First-principles data

nickel titanium telluride NiTi$_4$Te$_8$ [P3m1, #156], (0001) surface, slab: large by the study of adsorption in BEEF-vdW (on RPBE's structures) -> Bayesian error estimate σ for the adsorption energy of chlorine (BEEF-vdW) 0.13 eV
silver magnesium cadmium telluride AgMg$_8$Cd$_7$Te$_{16}$ [Pm, #6], (100) surface, slab: large by the study of adsorption in BEEF-vdW (on RPBE's structures) -> Bayesian error estimate σ for the adsorption energy of chlorine (BEEF-vdW) 0.19 eV
Co-Zn-Al compound CoZn$_2$Al$_4$ [Cmcm, #63], (111) surface, slab: large by the study of adsorption in BEEF-vdW (on RPBE's structures) -> Bayesian error estimate σ for the adsorption energy of chlorine (BEEF-vdW) 0.17 eV, BEEF-vdW uncertainty in the adsorption energy of OH 0.25 eV, BEEF-vdW error estimate for the adsorption energy of Cl relative to that of OH 0.13 eV
Ti5Si2N8 [P-3m1], (0001) surface, slab: large by the study of adsorption in BEEF-vdW (on RPBE's structures) -> Bayesian error estimate σ for the adsorption energy of chlorine (BEEF-vdW) 0.40 eV, BEEF-vdW uncertainty in the adsorption energy of OH 0.43 eV, BEEF-vdW error estimate for the adsorption energy of Cl relative to that of OH 0.06 eV
Re-Al compound ReAl$_6$ [Cmcm, #63], (111) surface, slab: large by the study of adsorption in BEEF-vdW (on RPBE's structures) -> Bayesian error estimate σ for the adsorption energy of chlorine (BEEF-vdW) 0.17 eV, BEEF-vdW uncertainty in the adsorption energy of OH 0.26 eV, BEEF-vdW error estimate for the adsorption energy of Cl relative to that of OH 0.14 eV
Ni4Be3Si [R-3m], (11-20) surface, slab: large by the study of adsorption in BEEF-vdW (on RPBE's structures) -> Bayesian error estimate σ for the adsorption energy of chlorine (BEEF-vdW) 0.16 eV, BEEF-vdW uncertainty in the adsorption energy of OH 0.30 eV, BEEF-vdW error estimate for the adsorption energy of Cl relative to that of OH 0.22 eV